According to r2SCAN meta-GGA, Ba2IrPdIn4(110) (Amm2, orthorhombic) (thickness t = 9.8 Å) has a density of states within about 0.2 eV of the Fermi level of 0.564 states/eV per atom.
At the DFT (PBEsol) level, the (110) surface of Ca2AuN (Cmcm) (3.4 Å film) shows an ionization energy of 2.6 eV.
At the BEEF-vdW level, CaVB4(11-20) (P6/mmm, hexagonal) (thickness t = 9.1 Å) (remark: doubtful: it includes the strain energy of another functional's geometry) shows a surface energy of 2.2 J/m2.
When Sb2S3 (Pnma) is measured, the smallest direct gap is 1.72 eV (single crystal, direct, optical absorption). According to DFT-LDA, orthorhombic diantimony trisulfide has a theoretical smallest direct gap of 1.235 eV.
According to LAK, orthorhombic AISe(010) (thickness t = 17.1 Å) has an electron affinity of 4.5 eV.
At the DFT-LDA level, a two-dimensional structure of ordered GaTe0.5Se0.5 shows an ionization energy of 5.7 eV.
According to DFT-LDA, VGa3(100) (I4/mmm, tetragonal) (thickness t = 5.5 Å) (remark: doubtful: the cell may not be fully relaxed) has a work function of 4.5 eV.
At the HSE06 hybrid DFT level, the neutral Ge self-interstitial (Ge_i) in ordered Ge0.4Si0.6 (I-4m2, tetragonal) (50-atom host supercell, Si-rich regime) (remark: doubtful: it includes the strain energy of another functional's geometry) shows a formation energy of 4.8 eV.
According to r2SCAN meta-GGA, LaAuZnAs2(11-20) (P3m1, trigonal) (thickness t = 6.5 Å) has a theoretical smallest direct gap of 0.963 eV.
According to DFT-LDA, RbInPo (Cmcm) has a formation energy of -0.6 eV/atom.
At the r2SCAN+D4 level, an Au atom occupying a Hg lattice site (Au_Hg) (site 2 of 2) in BeHg3Te4 (Amm2, orthorhombic) (1-in-12 replacement) shows a theoretical gap between filled and empty levels of 0.000 eV.
At the r2SCAN meta-GGA level, In3P2As(010) (Cc, monoclinic) (thickness t = 6.3 Å) shows a mean distance to the nearest neighbour of 2.553 Å, a distance between the film's outermost nuclei of 4.824 Å and a shortest distance between two atoms of 2.515 Å.
According to r2SCAN+D3(BJ)-ATM, TaNbCSe2 (Cm, monoclinic) has a density of states within about 0.4 eV of the Fermi level of 0.228 states/eV per atom and an energy of mixing from Nb2CSe2 and Ta2CSe2 in the R-3m structure of -3.337 meV/atom.
According to HSE06 hybrid DFT, BeCdSe2(010) (Pmc21, orthorhombic) (thickness t = 20.9 Å) has an ionization energy of 5.9 eV.
According to DFT-LDA, Mg4LaCePtCu (Amm2, orthorhombic) has a volume of 21 Å³/atom.
At the HSE06 hybrid DFT level, the (100) surface of Hg2SiS4 (I-42m) (8.7 Å film) shows a surface energy of 0.1 J/m2.
According to BEEF-vdW, Mg substituting for Mn in MnZnGa2 (P4/mmm) (1 in 8) has a density of states within about 0.4 eV of the Fermi level of 0.323 states/eV per atom, a spin polarisation near the Fermi level of -0.25 %, a net spin moment of the cell of 3.719 μB and a largest spin moment on one atom of 3.101 μB.
According to SevenNet-l3i5 (machine-learned potential), Y2CuZn4Ga3 (P-4m2) has a volume of 18 Å³/atom.
According to DFT (PBEsol), P substituting for N (site 1 of 4) in Sr2TaN3 (C2/c) (1 in 12) has a substitution energy of 1.4 eV.
At the HSE06 hybrid DFT level, a Mo atom occupying a Cr lattice site (Mo_Cr) in Cr2B (dichromium boride) (I4/mcm, tetragonal) (1-in-16 replacement) shows a density of states within about 0.4 eV of the Fermi level of 0.434 states/eV per atom.
According to TM, a N atom occupying a C lattice site (N_C) in Ta3ZnC2 (P63/mmc, hexagonal) (1-in-16 replacement) (remark: doubtful: it includes the strain energy of another functional's geometry) has a substitution energy of -0.6 eV.
According to PBEsol+DMFT, an O atom occupying a C lattice site (O_C) (site 4 of 5) in Ta5TiC5Si (Cm, monoclinic) (x_O = 20%) has a largest lasting moment of a d shell in the paramagnet of 0.010 μB and a largest instantaneous moment of a d shell of 1.525 μB.
According to r2SCAN meta-GGA, CsVCl6 (F-43m, cubic) (remark: doubtful) has a mean electron effective mass of 2.81 m_e.
According to DFT (PBEsol), Mo5Pt4 (I4/mmm, tetragonal) has a density of states within about 0.4 eV of the Fermi level of 0.816 states/eV per atom.